{"compound": "RhAl", "space_group": "Pm-3m", "system": "Ag solute, rich limits set by the pure elements or spontaneous vacancies, ignoring other compounds", "method": "r2SCAN meta-GGA", "remark": "this method missed its lab check; this route is in doubt", "Rh-rich equilibrium activation enthalpy of diffusion via V_Rh, with its most stable site as the zero of energy [eV]": 7.60, "equilibrium E_a for Rh-vacancy-assisted diffusion from the ground-state site, Al-rich [eV]": 3.34}
{"compound": "RhSi", "space_group": "Pnma", "system": "Ir solute, rich limits set by the pure elements or spontaneous vacancies, ignoring other compounds", "method": "r2SCAN meta-GGA", "remark": "this method missed its lab check", "Rh-rich equilibrium activation enthalpy of diffusion via V_Rh, with its most stable site as the zero of energy [eV]": 5.88, "equilibrium E_a for Rh-vacancy-assisted diffusion from the ground-state site, Si-rich [eV]": 4.19}